At the r²SCAN+rVV10 with HSE06 band edges level, a film of Cd(0001) on polar orthorhombic hafnia-structured ZrO2(100) shows an electron barrier of 0.95 eV.

At the r²SCAN+rVV10 level, a film of Cu3Au(111) on Ta2O5(111) (remark: this method failed a lab check: a work of adhesion's change between two substrates) shows a work of separation of 0.83 J/m², a work of adhesion (at most twice the metal's surface energy) of 0.83 J/m² and a contact angle of 119 degrees.

At the r²SCAN+rVV10 level, a cubic Pd3Sn(110)/zircon-type HfSiO4(101) stack (remark: this method failed a lab check: work of separation) shows a work of separation of 1.37 J/m².

At the HSE06 with r²SCAN's spin-orbit shift level, a bilayer with ZrSe2 on top of PtSTe (remark: unreliable, as it has next to no gap) shows a computed lower sheet's gap of 1.230 eV and a computed upper sheet's gap of 1.075 eV.

According to r²SCAN+rVV10 with HSE06 band edges, Pnma BaCO3(100) on R-3c Ga2O3(10-11) has a valence offset (film less substrate) of 0.02 eV and a conduction offset (film less substrate) of 1.65 eV.

At the r²SCAN+rVV10 level, a cubic GaP(100)/cubic SrTe(100) stack shows a work of separation of 0.51 J/m², a shortest distance across of 2.72 Å and an interface dipole of 0.97 eV.

According to r²SCAN+rVV10 with HSE06 band edges, a film of NiAl(110) on corundum-structured Al2O3(11−20) has an electron barrier of 3.33 eV.

According to a dielectric-dependent hybrid with spin–orbit coupling, the interface of β-(Al0.125Ga0.875)2O3 with β-Ga2O3, coherently strained to (010)-oriented β-Al1.25Ga0.75O3 has an electron barrier from the first layer into the second of -0.262 eV, a computed first layer's gap of 5.501 eV and a computed second layer's gap of 5.260 eV.

At the r²SCAN+rVV10 level, P-31c Ti6O(0001) on P63/mmc BN(0001) shows a shortest distance across of 2.24 Å and an interface dipole of 1.63 eV.

At the r²SCAN+rVV10 with HSE06 band edges level, Cm InGa3N4(010) [wurtzite (11-20)] on Pca21 CoAsS(010) shows a valence offset (film less substrate) of -0.43 eV and a conduction offset (film less substrate) of -0.03 eV.

At the r²SCAN+rVV10 with HSE06 band edges level, I4/mmm Pt2Si(101) on I4/mmm Ba4As2O(001) (remark: this method failed a lab check: a barrier's change between two metals on one substrate) shows an electron barrier of 0.57 eV and a hole barrier of 0.56 eV.

At the r²SCAN+rVV10 level, a rhombohedral Ni3S2(10-11)/cubic ZrN(100) stack shows a work of separation of 1.96 J/m², a shortest distance across of 1.94 Å and a contact potential of 2.54 eV.

According to DFT-r2SCAN, V3Pd on InGaP2(001) has an interface energy of -0.18 J/m².

According to r²SCAN+rVV10, a film of Re(0001) on baddeleyite-structured ZrO2(−111) (remark: this method failed a lab check: a work of adhesion's change between two substrates) has a work of separation of 1.66 J/m², a work of adhesion (at most twice the metal's surface energy) of 1.66 J/m² and a contact angle of 119 degrees.

According to r²SCAN+rVV10 with HSE06 band edges, α-Tl(10-10)/hexagonal InN(10-10) (remark: this method failed a lab check: a barrier's change between two metals on one substrate) has an electron barrier of -0.50 eV and a hole barrier of 1.18 eV.

According to r²SCAN+rVV10, Aea2 Si2CN4(100) on Fm-3m Al(111) (remark: an idealized interface; this method failed its lab check) has an inverse interface capacitance with relaxed ions of -1.4 m²/F and an added equivalent oxide thickness with relaxed ions of -0.5 Å.

At the DFT-HSE06 level, I-42d CdSnAs2(100) on P-4m2 InGaAs2(001) [zincblende (100)], fit 4 (remark: not checked against measurements) shows a valence offset (film less substrate) of 0.00 eV and a conduction offset (film less substrate) of -0.40 eV.

According to r²SCAN+rVV10, R-3 In6WO12(0001) on P63/mmc GaS(0001) has a work of separation of 0.38 J/m², a shortest distance across of 3.00 Å and an interface dipole of 0.58 eV.

At the r²SCAN+rVV10 with HSE06 band edges level, monolayer ZrSe2 on Sn(101) (remark: this method failed a lab check: a barrier's change between two contacts, against spectra) shows an electron barrier of 0.245 eV and a hole barrier of 0.798 eV.

According to r²SCAN+rVV10, a hexagonal MoS2(0001)/cubic PbF2(111) stack has a work of separation of 0.30 J/m², a shortest distance across of 3.01 Å and an interface dipole of -0.08 eV.

At the r²SCAN+rVV10 with HSE06 band edges level, NaCl-type TbAs(100)/rhombohedral La4Ti3O12(0001) (remark: this method failed a lab check: a barrier's change between two metals on one substrate; 4f levels left out) shows an electron barrier of 0.49 eV and a hole barrier of 4.01 eV.

At the DFT-r2SCAN level, the largely disordered Zn3Hf/a-HfO2 interface, with 4.5 interfacial O atoms per nm² (remark: a learned potential made the glass) shows a work function of the parted electrode of 4.686 eV.

At the r²SCAN+rVV10 with HSE06 band edges level, a bilayer with PtTeS on top of WSe2 (remark: unreliable, as it has next to no gap; this method failed a lab check: barrier for holes) shows a hole barrier from the lower sheet into the upper of 1.053 eV.

According to r²SCAN+rVV10, Fm-3m NiSi2(110) on Fd-3m La2Hf2O7(110) (remark: this method failed a lab check: work of separation) has a work of separation of 0.90 J/m².